Calculated properties

## CoNiAs2 (space group P-3m1), (11-20) surface, 3.6 Å film
PBE results
γ_surf: 0.5 J/m2

## In3As2Sb (space group Imm2), (100) surface, 6.7 Å film
PBE results
γ_surf: 0.4 J/m2

## β-HgS (space group F-43m), (110) surface, 4.2 Å film
PBE results
remark: doubtful: it includes the strain energy of another functional's geometry
γ_surf: 0.1 J/m2

## Li₄BaN₂ (space group I4₁/amd, no. 141), (110) facet, film thickness 4.1 Å
PBE+D4 results
remark: doubtful: it includes the strain energy of another functional's geometry
γ_surf: 1.2 J/m2